Computed values

Compound	Case	Method	Remark	Result
the aqueous equilibrium [TaO(OH)3(H2O)2] + C3H7NO2 ⇌ [Ta(C3H7NO2)(OH)5] + H2O	ligand, in any protonation state: β-alaninate	ωB97M-V/SMD//B3LYP-D4 with 12 explicit outer waters plus a DLPNO-CCSD(T) correction found without them	not checked against measurements, and ωB97M-V/SMD's mean absolute error on binding constants is 1.8 log units	base-10 logarithm of the equilibrium constant at 25 °C -2.8
gas-phase reaction Al(CH3)3 + SiH(NH2)3 → AlH(CH3)2 + Si(CH3)(NH2)3	second reactant: a molecular model of a hydride on nitride; surface modeled: silicon nitride	ωB97X-D3(BJ)	another of the model's groups binds in the highest saddle, which may lie too low	ΔS‡(298 K, 1 bar) relative to separated reactants on the singlet surface -206.6 J/(mol K); zero-point energy of the singlet transition state relative to the separated reactants 14.5 kJ/mol
amorphous oxide with a metal composition of In:Ga:Zn = 10:1:1	In atom (bonded to 5 O; 3.18 Å from the defect) at interstitial H (charge +1; as a hydroxyl; nearest metals In at 2.6 Å, In at 2.6 Å, In at 3.0 Å, In at 3.1 Å and In at 3.2 Å)	r²SCAN	not checked against measurements; a learned potential made the glass; includes a lasting rearrangement of the glass; without the cell's charged background, about 0.2 eV higher per unit of positive charge; with the core hole its sign may differ	ΔEB(In 1s, initial state) with respect to the pristine-film In average -0.02 eV; initial-state indium 1s core-electron binding energy minus that of the same atom without the defect -0.04 eV
stepped 4H-SiC(000-1) surface with bilayer steps, H-terminated except at the reaction site	reaction GeH4(g) → GeH3* + H* (dissociative adsorption) at two neighbouring atoms of a step's edge (bare Si and bare Si), lateral cell area of 2.62 nm²	r²SCAN+rVV10	-	product-state bond length of the newly formed Ge–Si bond 2.41 Å; product-state bond length of the newly formed H–Si bond 1.50 Å
the Σ99 (771)[1-10] symmetric tilt grain boundary in fcc Au	-	r²SCAN	a lower structure may exist; may depend on the cell's size	nearest-neighbor Au-Au distance (shortest) 2.69 Å
Si(100)-(2×1), with one OH and one H on each dimer, and every OH on the same side of the row	reaction O-H* + MoO2Cl2 → O-MoOCl2(OH)*, 1.18 nm² cell	rev-vdW-DF2//r²SCAN+rVV10	r2SCAN+rVV10 missed its lab check on barriers; a higher saddle may lie on the way; an unconfirmed saddle	Ea from the adsorbed state 1.03 eV; ΔETS (vs. separated reactants) 0.20 eV
Ge	beryllium on a lattice site (Be_{Ge}), -2 charge state, excluding phonon scattering by free carriers	HSE06 (partly with r²SCAN force constants) + T-matrix and Boltzmann transport	the same calculation in r2SCAN missed its lab check on dopants that give free carriers; from a small supercell, whose images affect the defect strongly	n_defect for a 10% reduction in κL at 300 K 3.4e+19 per cm³; n_defect for a 50% reduction in κL at 300 K 5.1e+20 per cm³
the gas-phase dissociative electron attachment e⁻ + HfCl3(NCO) → HfCl3⁻ + NCO	-	B2GP-PLYP-D3(BJ)//ωB97X-D3(BJ)	not checked against measurements	reaction threshold energy from thermochemistry at 0 K 4.29 eV